Simulation summary

At the TPSS level, Ca₂Ir₄LiSi₃ (P4̄m2) shows a theoretical energy band gap of 0.00 eV.
At the LDA level, MnPd₄Zr₃ (P4/mmm) shows a theoretical energy band gap of 0.00 eV.
At the QSGW level, LiRhS₂ (R3̄m) shows a theoretical energy band gap of 2.06 eV.
According to LAK, Ga₄HfZn₂Zr (I4/mmm) (biaxial ε_∥ = +1%, (110) plane) has a theoretical energy band gap of 0.00 eV.
According to GGA-PBEsol, BaO₁₂Sc₂Te₄ (P1̄) has a theoretical energy band gap of 3.26 eV.
At the LDA (VWN) level, LaNOV (P4/mmm) shows a theoretical energy band gap of 0.00 eV.
According to PBE0, Br₂HfS₂ (C2/m) has a theoretical energy band gap of 3.32 eV.
According to HISS, CaNaSnTl (F4̄3m) has a theoretical energy band gap of 0.37 eV.
According to QSGW, delafossite CuO₂Y (R3̄m) has a theoretical energy band gap of 5.32 eV. Experiment gives CuO2Y (phase not stated) an optical gap of 3.5 eV.
At the r²SCAN level, pyrolusite (manganese dioxide) shows a theoretical energy band gap of 0.34 eV. In experiments on it, the band gap is 0.25 eV (pyrolusite).
According to HSE, AgAl₃Ba₂Mg₄ (P4̄m2) has a theoretical energy band gap of 0.00 eV.
According to SOGGA, AuZnInSe3 (Cm) has a theoretical energy band gap of 0.00 eV.
At the GGA-PBEsol level, LaMg₂O₆Ta (R3̄) shows a theoretical energy band gap of 4.28 eV.
At the HSE12s level, Ag₂Cl₆Te (R3) (R3 atomic arrangement with 33% mixed pairs) (remark: doubtful: a label or description may not fit the structure that was computed) shows a theoretical energy band gap of 2.10 eV.
At the vdW-DF2 level, PbSnMgTe3 (Imm2) (+2% biaxial strain in the (100) plane) shows a theoretical energy band gap of 0.34 eV.
At the LAK level, BaSrInSbO6 (F-43m) shows a theoretical energy band gap of 2.30 eV.